DFT results

compound, symmetry, system, theory, remark, result
ordered CaNi2P0.5As1.5, P-4m2, -, r2SCAN, -, cell parameter a 4.077 Å; c-axis lattice parameter 9.467 Å
AlCoIrTi, F-43m, "Ni_Ir defect, 1 out of 8", r2SCAN, -, "near-Fermi-level density of states (DOS, window half-width ≈ 0.4 eV) 0.298 states/eV per atom; spin polarization near the Fermi level 90.77 %; total spin magnetic moment of the cell 9 μB; highest spin moment of any atom 1.317 μB"
Sc2GeSe4, R3m, -, N12, -, calculated HOMO-LUMO gap 0.000 eV
MnFrBr3, P6_3/mmc, "(10-10) facet, film thickness 19.8 Å", HSE06, not the ground state, highest spin moment of any atom 4.660 μB